| Crystal | Symmetry | System | Theory | Remark | Result |
|---|---|---|---|---|---|
| clean monoclinic ZrO2(-111) surface | - | reaction Zr(acac)4* + 4 H* (on O) → Zr vacancy holding 4 H + Zr(acac)4(g) at a top Zr atom (originally bonded to 6 O), 1.33 nm² surface cell | r2SCAN+rVV10 | not checked against measurements; a state may be metastable; crowded by its periodic images | desorption energy of the etching product 3.98 eV |
| stack of monoclinic HfO2(010) between Mo(110) electrodes with 5.6 more O per nm² | - | the stack's interface 1 | PBEsol | one small model of the interface; the same calculation in HSE06 failed its lab check | conduction band offset between the metal Fermi level and the oxide, E_CBM − E_F 1.06 eV |
| Pca2₁ ZrO2 with Ce on 12.5% of cation sites, the dopants filling neighbouring cation planes one after another along b | - | polarization flipped uniformly in a stress-free Zr28Ce4O64 cell, Pbcm route with oxygen moving to the other side of the cation planes | r2SCAN+rVV10 | not checked against measurements | switching barrier E_b 129.5 meV per formula unit; ΔE between final and initial polarization states, E_final − E_initial, with dopants kept on their original sites -0.2 meV per formula unit; P_s = ΔP/2 along the c axis 72.0 μC cm⁻² |
| gaseous Au(CNMe) | - | name: (methyl isocyanide)gold | binary-encounter-Bethe (BEB) theory on Hartree-Fock orbitals with an ωB97M-V threshold | not checked against measurements; Hartree-Fock's electronic state may differ from DFT's | Maxwellian EII rate coefficient at kT_e = 2 eV 1.3e-15 m³/s; Maxwellian EII rate coefficient at kT_e = 3 eV 5.8e-15 m³/s; Maxwellian EII rate coefficient at kT_e = 5 eV 2.5e-14 m³/s; Maxwellian EII rate coefficient at kT_e = 10 eV 9.9e-14 m³/s |
| [Ti(H3SiO4)(OH)(H2O)4]2+ = [Ti(H3SiO4)(OH)2(H2O)3]+ + H+ (aqueous) | - | ligand, in any protonation state: silicate | PBE0-D3(BJ)/SMD//B3LYP-D4 with no outer waters and a literature proton hydration energy | the same calculation in ωB97M-V/SMD missed its lab check; the method's mean absolute error on like measurements is 4.1 log units | ionisation constant pKa at 25 °C -5.2 |
| substrate-free Hf0.5Zr0.5O2 film with a thickness of 6 cation layers, cut parallel to the (001) plane of the polar Pca21 crystal | - | polar axis c, Hf and Zr in alternate planes, 1×2 cell, with 2 × (OH⁻ added on the positive face and H⁺ added on the negative face), doped with 2 La for Hf and 1 O vacancy per 53 Å² cell, dopants in the outermost cation layer at the polarization's negative face | PBEsol on r2SCAN+rVV10 geometries | the same calculation in r2SCAN+rVV10 missed its lab check; the doped film is only metastable with the dopants in the middle | segregation energy relative to the film center (negative if favorable) -0.998 eV per La |
| *CH3CH2OH → *CH3CHOH + *H on CO*-precovered Rh(111), 9.9 CO* nm⁻² | - | surface cell area 1.01 nm² | RPBE//rev-vdW-DF2 | the barrier may be too high, as the path starts above the reactants' lowest state; the barrier may be too low, as DFT didn't follow the whole path; any barrier to entering the layer is left out | E_TS relative to the gas-phase reactant 1.21 eV |
| gas-phase reaction As(SiH3)Cl2 → AsCl2 + SiH3 | - | - | ωB97M(2)//PBE0-D3(BJ) | - | BDE at 298 K 241.3 kJ/mol |
| gas-phase dissociative ionization e⁻ + AlH(NMe2)2 → Al(NMe2)2⁺ + H + 2 e⁻ | - | - | B2GP-PLYP-D3(BJ)//ωB97X-D3(BJ) | not checked against measurements | thermochemical threshold at 0 K 9.84 eV |
| amorphous AlN | - | reaction Al-N + NH3 → Al-NH2 + H-N of one molecule with one Al-N bond, at one 1.86 Å bond picked for a low transition state, with the attacked Al bonded to 4 N, and the leaving N to 4 Al at angles of 86°, 107° and 162° to the bond | PBE0-D3(BJ) on r2SCAN+rVV10 geometries | barely checked against measurements; a learned potential made the glass; other bonds change too; probably about 0.2 eV too low, to judge by coupled cluster on molecules; the search is unsure in glasses with a metal; the attacked bond doesn't fully break | relative TS energy ΔE_TS (w.r.t. the gas-phase reactant and guest-free glass) -0.19 eV |
| monoclinic ZrO2 | - | Ag in an interstitial position (Ag_i) | r2SCAN with HSE06 band edges | a lower state may be missing; such peaks were too low in GaN | PL peak position for radiative electron capture by the +2 charge state 2.22 eV |
| splitting of chemisorbed CHNH2 into adsorbed CHNH and a hydrogen adatom on Al-terminated Al3Ti(110) | - | - | rev-vdW-DF2 | not checked against measurements | ΔE_rxn (species adsorbed separately) -0.30 eV |
| GaAs (F-43m) with Mg on 1.56% of the Ga sites (3.4×10²⁰ cm⁻³) | - | periodic array of neutral dopants, at the undoped r2SCAN lattice, no spin-orbit coupling | TASK on r2SCAN geometries | not checked against measurements | ΔE_V on doping (host-core aligned) 0.036 eV; Bloch spectral weight of the VB edge 98 %; magnesium character of the valence band edge 0.2 %; host-core-aligned shift of the conduction band minimum (CBM) with doping 0.036 eV; CBM spectral weight 96 %; projection of the CBM state onto Mg 0.0 % |
| InAl7N8 | Cm | Cd on Al's site, an ordered alloy, on the 2a site with 4 N neighbours at a mean 1.91 Å, with the pure elements as reservoirs | HSE06 | not checked against measurements | formation energy ΔE_f with the Fermi level at the center of the bandgap 4.70 eV; q minimizing the formation energy E_f(q) at E_F = E_g/2 above the VBM -1 e; energy of formation for net charge 0 with the electron chemical potential at the VBM 6.06 eV; energy of formation for net charge -1 with the electron chemical potential at the VBM 6.97 eV |
| non-crystalline In–Ga–Zn oxide with [In]:[Ga]:[Zn] = 3:2:1 | - | Zn atom (bonded to 5 O at 1.97 to 2.47 Å), quenched, defect-free, sample ID 2 | r²SCAN | such values missed their lab check; a learned potential made the glass | QCC C_Q for Zn-67 13.9 MHz; EFG tensor asymmetry 0.52 |
| W (110), bare | - | inhibitor layer of 1,2,4-triazole (bound by triazole → C2H3N3*), 0.7 molecules per nm² in a 1.48 nm² surface cell | r2SCAN+rVV10 | sensitive to the site | work function 4.34 eV |
| gas-phase reaction Ru(EtCp)2 + Si(NH2)4 → Ru(NHSi(NH2)3)(EtCp) + EtCpH | - | second reactant: a molecular model of an amino group; surface modeled: silicon nitride; EtCpH: 1-ethylcyclopentadiene | transition-state theory with Eckart tunneling on ωB97M-V//ωB97X-D3(BJ) | not checked against measurements; another of the model's groups binds in the highest saddle, which may lie too low | base-10 logarithm of the high-pressure-limit probability of reaction per collision at 100 °C -34.1; base-10 logarithm of the high-pressure-limit probability of reaction per collision at 200 °C -28.3; base-10 logarithm of the high-pressure-limit probability of reaction per collision at 300 °C -24.5; base-10 logarithm of the high-pressure-limit probability of reaction per collision at 400 °C -21.8 |
| gas-phase dissociative ionization e⁻ + (CF3)2C=CH2 → CF3CCH2 + CF3⁺ + 2 e⁻ | - | parent molecule: hexafluoroisobutene | r2SCAN-D4//ωB97X-D3(BJ) | - | thermochemical threshold at 0 K 13.28 eV |
| Cl-terminated Si(001)-(2×1) | - | neutral Te atom on Si's site, 2.36 nm² surface cell | r2SCAN+rVV10 | - | mean length of the Te atom's bonds to the host (in the top atomic layer, without that site's Cl) 2.64 Å |
| GaEt3 adsorbed on Si0.5Ge0.5(100)-(2×1), with one Cl on each dimer atom | - | coverage 0.82 per nm², reacted: split into GaC4H10Cl (with Cl from the surface, on Cl) and C2H5 (on Ge), 1 Ga-C bond opened | HSE06-D3//r2SCAN+rVV10 | not checked against measurements; one random arrangement of the alloy; other products may be lower | reactive chemisorption energy, gas-phase reference (negative = exothermic) -1.63 eV |
| gas-phase reaction Hf(CH3O)3Cp + Si(NH2)4 → Hf(NHSi(NH2)3)(CH3O)2Cp + CH3OH | - | second reactant: a molecular model of an amino group; surface modeled: silicon nitride | r2SCAN-D4//ωB97X-D3(BJ) | not checked against measurements; the saddle lies below the separated products; another of the model's groups binds in the highest saddle, which may lie too low | activation enthalpy ΔH‡ at 298 K for the singlet pathway from isolated reactants -8.8 kJ/mol |
| hexagonal La2O3 | - | Zn on the La site (Zn_La), charge state -1 | r²SCAN | - | net Bader charge of one oxygen atom located 4.6 Å from the center of the defect, for the higher-valued of 2 kinds of site there -1.37 e |
| gas-phase reaction MoI3 + NH3 → MoI2(NH2) + HI | - | - | r2SCAN-D4//PBE0-D3(BJ) | not checked against measurements | reaction enthalpy at 298 K 52.9 kJ/mol |
| Si(110) at 1 ML H coverage (one H on every top-layer Si) | - | aniline adsorbed, 1.25 nm² supercell | r2SCAN+rVV10 | not checked against measurements | molecular adsorption energy (negative if bound) -0.49 eV |
| the gas-phase dissociative electron attachment e⁻ + styrene → C8H7 (SMILES [CH]=Cc1ccccc1) + H⁻ | - | - | PBE0-D3(BJ)//ωB97X-D3(BJ) | not checked against measurements | thermochemical threshold at 0 K 4.00 eV |
| atomic Si adsorbed on Si-terminated C54-TiSi2(111) precovered with 8.8 Si per nm² | - | 1.36 nm² cell | rev-vdW-DF2 | - | shortest bond between an Si atom of the adsorbate and an Si atom of the surface 2.53 angstrom; d(Si_ads–Ti_surf), shortest 2.78 angstrom |
| CNC(CH2)NC* → CH2CNC* + CN* on CH-precovered Ru(0001) (7.9 CH/nm²) | - | surface cell area 1.02 nm² | optB88-vdW//rev-vdW-DF2 | not checked against measurements; the layer rearranges into a lower form than its reference; the layer has a lower arrangement that the search missed | ΔE_rxn (species adsorbed separately) 0.12 eV |
| electron-impact fragmentation of CHF2CHF2 gas into the cation CHF2CF2⁺ and the atomic anion H⁻ | - | parent molecule: 1,1,2,2-tetrafluoroethane | r2SCAN-D4//ωB97X-D3(BJ) | not checked against measurements | thermochemical threshold at 0 K 12.43 eV |
| Bi_ad on free-standing ML GaS | - | - | HSE06 | such values missed their lab check | (+/0) donor level above the valence band 1.30 eV; (+/0) donor level below the conduction band 1.93 eV; (+1/0) charge transition level relative to the vacuum level -5.47 eV |
| aqueous complexation reaction [Ni(H2O)6]2+ + CH5N = [Ni(CH5N)(H2O)5]2+ + H2O | - | ligand, in any protonation state: methylamine | PBE0-D3(BJ)/SMD//B3LYP-D4 with 12 explicit outer waters | the same calculation in ωB97M-V/SMD missed its lab check; the method's mean absolute error on like measurements is 2.2 log units | lg K for complex formation at 25 °C 5.8 |
| beta-Si3N4 | P63/m | Ir on Si's site, net spin 1 μB at charge -4 and 0 μB at charge -5 | r²SCAN | an unsure charge correction | generalised configuration coordinate offset ΔQ between the -4 and -5 charge states 2.13 amu^½ Å; maximum atomic displacement between charge states -4 and -5 0.13 angstrom |
| the aqueous cleavage of the Si-Si bond of SiH-Si under the dimer of a nine-atom cage cut from Si(100) and capped with H (a cluster model of silicon) by HF2⁻ | - | 3 further explicit waters, etchant at 1 mol/L, direct path with no adduct | LC-ωPBE-D3(BJ)/SMD//B3LYP-D4 | this method missed its lab check; the change with temperature is unreliable; a lower path may exist | log₁₀(k_TST/s⁻¹) per bond (80 °C, [etchant] = 1 M) -8.8 |